DFT results

ωB97M-V/SMD//B3LYP-D4 run on Y2O3 model cluster Y(OH)F(H2O)-OY(OH)2(H2O) at the first transition state of its yttrium–oxygen bond cleavage by HCl in aqueous medium, 3 further explicit waters, etchant at 1 mol/L, its parts already together, a path on which the metal first binds the new group; at this point: Y-Cl forms finished: Wiberg index for the partially formed Y-Cl bond = 0.15